First-principles data

crystal; case; theory; remark; result
α-cristobalite SiO2(101) surface with 4.9 NH2 groups per nm²; etch step (*O)3Si(OH) + H2O(g) + H2O(g) → (*O)2Si(OH)2 + *OH + H2O(g) (H2O breaking the Si-O back bond, with a second H2O as the proton's relay), 1.63 nm² slab model; HSE06-D3(BJ)//r2SCAN+rVV10 with a ωB97M-V cluster correction; "r2SCAN+rVV10 missed its lab check on barriers; a better way to the gas may need less; a lower path may exist; the surface is metastable, as it has a lower form"; overall barrier height (greatest energy of any state above any preceding one, desorption steps included) 1.84 eV
oxygen in-diffusion at the stepped Ru(10-15) surface; 14.8 O/nm² adlayer (15/cell), weakest-bound atom, subsurface ≤ 2.15 Å deep → 2.15–4.3 Å deep, most stable site of each range, rest on the surface; rev-vdW-DF2; not checked against measurements; "overall electronic energy barrier (w/o ZPVE) 2.47 eV; zero-point energy (ZPE) contribution to the activation barrier -0.01 eV; pre-exp. factor (300 °C) 6.7e+12 s⁻¹"
outward migration of hydrogen at Mo(100); H_sub → H_ads at 1.3 atoms nm⁻², minimum-energy sites, subsurface site taken within the first 2.15 Å; rev-vdW-DF2; this method missed its lab check; overall electronic energy barrier (w/o ZPVE) 0.11 eV